Computed values

- fluorite-type NiSi2: r²SCAN electronic DOS in a window of about ±0.2 eV centered on the Fermi energy 0.273 states/eV per atom, mean Fermi velocity ⟨vF⟩ 6.667 10⁵ m/s